Computed values

Task: estimate the PBE result for hexagonal Pb3Si3N8 (space group P-6).
Answer: volumetric mass density 6.841 g/cm^3, average nearest-neighbour interatomic distance 1.865 angstrom, cell length a 8.443 angstrom, unit-cell edge length c 3.216 angstrom and average nearest-neighbor distance at the 4-coordinate Pb site 2.160 angstrom

Q: What does PET-OMat-S (machine-learned potential) give for orthorhombic ZrWN2 (space group Pmma)?
A: The lowest Γ-point phonon frequency excluding acoustic modes (imaginary reported as negative) is 88.08 cm^-1.

Task: estimate the r2SCAN result for rhombohedral ordered Mg0.2Zn0.8S (space group R3m) (uniaxially strained by -3.6% along [11-20], zero transverse strain).
Answer: average nearest-neighbour interatomic distance 2.318 angstrom, shortest Zn–neighbor distance in the first coordination shell 2.309 angstrom and maximum first-shell bond length around zinc 2.325 angstrom

Task: estimate the SevenNet-0 (machine-learned potential) result for monoclinic Co5Ru (space group P2/m) (uniaxial strain ε = +0.5% along [010]).
Answer: elastic strain energy 0.125 meV atom⁻¹ and axial stress under uniaxial loading (tensile positive) 0.693 GPa

Q: What does optB88-vdW give for zinc-blende InSb?
A: The formation energy is -0.10 eV/atom.
In the lab, InSb (F-43m) shows a formation enthalpy of -30.5 kJ/mol (cubic, 298 K).

Q: What does rVV10 give for hexagonal MoNbS4 (space group P-6m2)?
A: The bulk elastic modulus is 56 GPa.

Task: estimate the rev-vdW-DF2 result for hexagonal MoPI (space group P-6m2).
Answer: cell length a 3.402 angstrom, unit-cell edge length c 12.38 angstrom, volumetric mass density 6.792 g/cm^3 and average nearest-neighbour interatomic distance 2.622 angstrom

Task: estimate the LDA result for Ni (space group Fm-3m).
Answer: magnetic moment per atom 0.59 μB per atom
When Ni (Fm-3m) is measured, the saturation moment per atom is 0.6 μB (bulk value).